Computed values

orthorhombic MoW in Cmmm by AM05 => average DOS within approximately ±0.2 eV of the Fermi level 0.523 states/eV per atom, shear modulus (VRH average) 142.4 GPa, Young's modulus (Voigt–Reuss–Hill average) 369.8 GPa, energy per atom referenced to the CsCl-type structure 5.35 meV per atom
trigonal InCu2Ag in P3m1 by PBEsol (remark: doubtful) => average DOS within approximately ±0.2 eV of the Fermi level 0.279 states/eV per atom
moncheite (PtTe2), +3% uniaxial strain along [0001] by rev-vdW-DF2 => average DOS within approximately ±0.2 eV of the Fermi level 0.438 states/eV per atom, Fermi-surface average of vF 5.434 10⁵ m/s, total energy per atom referenced to zero strain 2.443 meV per atom, σ_uniaxial (tensile > 0) 1.019 GPa
rhombohedral Al4Ni2CoRu in R-3m by LDA => average DOS within approximately ±0.2 eV of the Fermi level 0.672 states/eV per atom, largest local spin magnetic moment μ_spin 0.001 μ_B
cubic AlPtMo6 in Pm-3, +1.5% uniaxial strain along [110] by PBE => average DOS within approximately ±0.2 eV of the Fermi level 0.547 states/eV per atom
B1 CdSe, +3.6% uniaxial strain along [111], other dimensions held by SCAN (remark: doubtful) => average DOS within approximately ±0.2 eV of the Fermi level 0.091 states/eV per atom
tetragonal AlGaTi2 in P4/mmm, +1.5% uniaxial strain along [110] by PBE => average DOS within approximately ±0.2 eV of the Fermi level 0.815 states/eV per atom, Fermi-surface average of vF 3.523 10⁵ m/s, total energy per atom referenced to zero strain 1.452 meV per atom, σ_uniaxial (tensile > 0) 1.961 GPa
rock-salt LaP by r2SCAN (remark: doubtful) => average DOS within approximately ±0.2 eV of the Fermi level 0.046 states/eV per atom